Computed values

hybrid DFT (HSE06) run on MgO (Fm-3m), Ga on Mg's site next to N on O's site, charge +1, spin 1/2, about C2v symmetry, nucleus: O with 6 Mg at 2.08 to 2.11 Å, 3.04 Å from the atom with the most spin, mean of 4 alike finished: ¹⁷O A_iso = -0.41 MHz, ¹⁷O dipolar hyperfine coupling T (A∥ = a_iso + 2T) = -1.41 MHz, ¹⁷O C_Q = 0.14 MHz, electric field gradient asymmetry parameter = 0.29, net spin within the atom's Voronoi cell = 0.006 electrons, net p-electron spin within the atom's projector augmented-wave sphere = 0.006 electrons
RPBE ΔSCF on r²SCAN+rVV10 geometries run on TiN(111) with a complete O monolayer at the would-be N positions and 1/3 ML of H bound to O, N atom (in C8H27HfN4; bonded to 2 C and Hf) of reacted Hf(NMe2)4 (turned into C8H27HfN4 (with H3 from the slab, on O)), θ = 0.62 nm⁻² (remark: its lab check passed, but had no case like this; an idealized termination; other products may be lower; the hole is probably overscreened in this small cell; a charge-transfer final state, so the main line may lie higher) finished: BE(N 1s) relative to the Fermi edge with single-line experimental calibration = 399.55 eV, ΔBE(N 1s) vs. the substrate peak = 2.33 eV
DFT (r2SCAN) run on osmium (No. 194), Li impurity (remark: this method missed its lab check on differences between solutes) finished: equilibrium activation energy for diffusion by the vacancy mechanism, relative to its most stable site = 5.84 eV
PW6B95-D3(BJ)//ωB97X-D3(BJ) run on pre-reaction complex of the gas-phase protolysis WOF4 + H2O2 → WO(OOH)F3 + HF, multiplicity: singlet (remark: not checked against measurements) finished: enthalpy change from the free reactants at 298 K = -62.8 kJ/mol
hybrid DFT (HSE06) run on wurtzite gallium nitride (No. 186), pair made of sulfur replacing nitrogen and a vacant gallium site, charge +1, spin 3/2, about C3v symmetry, nucleus: Ga with 4 N at 1.93 to 1.94 Å, 1.93 Å from the atom with the most spin, mean of 6 alike (remark: the ground state is unsure; the isotropic part lacks core polarization) finished: smallest-magnitude principal value of the ⁶⁹Ga hyperfine tensor = -34.3 MHz, ⁶⁹Ga A-tensor eigenvalue of intermediate magnitude = -35.1 MHz, principal value of A(⁶⁹Ga) with the greatest magnitude = -35.5 MHz
r²SCAN ΔSCF on r²SCAN+rVV10 geometries run on bare Ir(111) slab, C atom (in C5H5Mg; bonded to H, 2 C and Mg; one of 5 alike) of reacted MgCp2 (split into C5H5Mg (on Ir) and C5H5 (on Ir)), θ = 0.98 nm⁻² (remark: not checked against measurements; other products may be lower) finished: initial-state part of the C 1s shift (relative to C bonded to H, 2 C and Mg in gaseous MgCp2, after adding the adsorbate-free surface's work function) = 1.19 eV
rev-vdW-DF2 run on diffusion of subsurface S toward the Ru(10-11) surface, 1.5 S atoms/nm², from the most stable site 2.15–4.3 Å below the surface to the most stable surface site (remark: not checked against measurements; a host atom moved far off its site; the saddle leads to a state with a displaced host atom) finished: overall activation energy (no ZPE) = 0.41 eV, ΔE_ZPE (transition state minus initial state) = -0.02 eV, ν_0(300 °C) = 7.1e+12 s⁻¹
ωB97M-V//ωB97X-D3(BJ) run on the gas-phase dissociation GeCl3(hfac)⁻ → GeCl2(hfac)⁻ (rearranged) + Cl, hfac: hexafluoroacetylacetonato (remark: not checked against measurements) finished: dissociation energy at 0 K = 2.11 eV
r²SCAN+rVV10 run on wurtzite ZnO(0001) capacitor with short-circuited W(110) electrodes, 8 cation planes thick, bcc W strained to fit the film, single domain, planes counted from the interface that the polarization points away from (remark: not checked against measurements; an interface reacted) finished: avg. cation Bader charge, cation plane no. 7 = 1.19 e, avg. cation Bader charge, cation plane no. 8 = 0.62 e
LAK on r²SCAN geometries run on Ga-site-doped GaAs (F-43m) with 6.9×10²⁰ Hf atoms per cm³ (3.12% of that sublattice), non-SOC calculation, ordered array of neutral impurities, host at its undoped r2SCAN lattice constants (remark: not checked against measurements) finished: band centre of the lowest spin-majority Hf d band within the conduction band, measured from the valence band maximum = 1.56 eV, bottom of the lowest majority-spin Hf d level in the conduction band, above the valence band edge = 1.45 eV, top of the lowest hafnium d level, majority spin, in the conduction band, above the valence band edge = 1.69 eV, occupancy of the lowest majority-spin Hf d level in the conduction band = 49 %, PDOS weight on Hf of the lowest majority-spin Hf-d conduction-band level = 63 %
LAK on r²SCAN geometries run on Ga-Zn-O in the amorphous phase (Ga:Zn at. ratio 1:1), O atom (bonded to 1 Ga and 2 Zn; 3.72 Å from the defect) at interstitial H (charge -1; as H on metal; nearest metals Ga at 1.5 Å, Zn at 2.1 Å, Ga at 2.7 Å, Zn at 2.9 Å and Ga at 3.1 Å) (remark: such values missed their lab check; a learned potential made the glass; usually not the lowest form at this charge) finished: ¹⁷O quadrupolar coupling constant C_Q = 4.57 MHz
r²SCAN+rVV10 run on hydroxylated hexagonal La2O3(0001) surface with 10.0 OH/nm², band of the O-H stretch of weakly hydrogen-bonded OH bonded to Hf and two La (one mode per cell) at the reacting site after the step O-H* + HfCl4 → O-HfCl3* + HCl, 1.2 nm² supercell (remark: not checked against measurements; one of several forms of this termination; the product may have lower forms) finished: absolute IR intensity A per cell (E-field perpendicular to the surface) = 6.2 km/mol